Computed values

Crystal  Space group  Functional  Result  lab value
β-diniobium carbide  P-31m  DFT (r2SCAN)  cell parameter a 5.430 Å; lattice parameter c 4.946 Å; ρ_calc 7.803 g/cm³; average distance from each atom to its closest neighbor 2.188 Å; shortest Nb nearest-neighbour distance 2.185 Å; maximum distance from Nb to its first-shell neighbors 2.209 Å  a = 5.417, c = 4.972 Å (hexagonal); Nb2C (phase not stated): density 7.85 g/cm³ (X-ray)
Bi3 O2 Se3  I4/mmm  r2SCAN+D3(BJ)  cell parameter a 4.016 Å; lattice parameter c 44.76 Å; ρ_calc 8.241 g/cm³; average distance from each atom to its closest neighbor 2.493 Å  -